Simulation summary

Calculations on RbCdYBrCl₅ (No. 1) with DFT (LDA) (remark: doubtful: it includes the strain energy of another functional's geometry) yield an energy of mixing from RbCdYBr6 and RbCdYCl6 in the P312 structure of -0.982 meV/atom.